Computed values

| formula | symmetry | case | functional | remark | result |
|---|---|---|---|---|---|
| Hf2NbAu | P4/mmm | - | WC | - | electronic DOS in a window of about ±0.2 eV centered on the Fermi energy 0.936 states/eV per atom; mean carrier speed at the Fermi energy 4.165 10⁵ m/s |
| MgLaPtGe2 | I-4m2 | - | hybrid DFT (HSE06) | - | electronic DOS in a window of about ±0.2 eV centered on the Fermi energy 0.194 states/eV per atom |
| WMoPt2Al4 | Pmmm | - | AM05 | - | electronic DOS in a window of about ±0.2 eV centered on the Fermi energy 0.704 states/eV per atom |
| Sr2CuO3 | Immm | ε_[001] = +1%, uniaxial | DFT (PBEsol) | - | electronic DOS in a window of about ±0.2 eV centered on the Fermi energy 0.118 states/eV per atom; strain-induced change in total energy 0.793 meV per atom; applied uniaxial stress (σ > 0 for tension) 1.762 GPa |
| MgSn3 | Pm-3m | - | hybrid DFT (HSE06) | doubtful | electronic DOS in a window of about ±0.2 eV centered on the Fermi energy 0.438 states/eV per atom; mean carrier speed at the Fermi energy 9.555 10⁵ m/s |
| WSi2C3 | Imm2 | - | rSCAN | - | electronic DOS in a window of about ±0.2 eV centered on the Fermi energy 0.379 states/eV per atom |
| NiAu2Zn3 | P4/mmm | - | hybrid DFT (HSE06) | - | electronic DOS in a window of about ±0.2 eV centered on the Fermi energy 0.273 states/eV per atom |
| YAu2Sn | I4/mmm | - | hybrid DFT (HSE06) | - | electronic DOS in a window of about ±0.2 eV centered on the Fermi energy 0.268 states/eV per atom; mean carrier speed at the Fermi energy 11.90 10⁵ m/s |
| SrNiMn2 | R3m | - | hybrid DFT (HSE06) | not the ground state | electronic DOS in a window of about ±0.2 eV centered on the Fermi energy 0.476 states/eV per atom; spin polarization near the Fermi level -28.22 %; maximum local spin moment 4.374 μB |
| NbV5 | P-3m1 | - | r2SCAN+SOC | - | electronic DOS in a window of about ±0.2 eV centered on the Fermi energy 1.530 states/eV per atom |
| Re | Pm-3n | - | hybrid DFT (HSE06) | - | electronic DOS in a window of about ±0.2 eV centered on the Fermi energy 0.841 states/eV per atom |
| LaHf2In3 | P4/mmm | - | hybrid DFT (HSE06) | - | electronic DOS in a window of about ±0.2 eV centered on the Fermi energy 0.422 states/eV per atom |